Simulation summary

compound  symmetry  case  theory  result
Mg2GeS4  Pnma  temperature: 300  Boltzmann equation in PET-MAD, on a structure that the potential relaxed and DFT didn't  MLIP-BTE fraction of phonon thermal conductivity arising from intermode tunneling at 300 K 8 %; four-phonon scattering fraction for heat-carrying phonons at 300 K (BTE, MLIP) 5 %; Λ at κ_cum/κL = 0.5 (MLP-based phonon BTE, 300 K) 36.2 nm
NaLuSi  F4̄3m, no. 216  temperature: 300, grain: 50  Boltzmann equation in PET-MAD, on a structure that the potential relaxed and DFT didn't  MLIP-BTE fraction of phonon thermal conductivity arising from intermode tunneling at 300 K 1 %; four-phonon scattering fraction for heat-carrying phonons at 300 K (BTE, MLIP) 10 %; Λ at κ_cum/κL = 0.5 (MLP-based phonon BTE, 300 K) 199.0 nm; average lattice thermal conductivity at 300 K for a grain size of 50 nm (BTE, machine-learning potential) 3.63 W/mK